Simulation summary

interstitial H in amorphous In-W oxide (In:W = 5:1) (mean over samples) was studied in HSE06 hybrid DFT (remark: a learned potential made the glass; the activation energy is too high, to judge by measurements on In-Ga-Zn oxides), where its activation energy for long-range migration out of the deepest trap site, charge +1 equals 1.39 eV.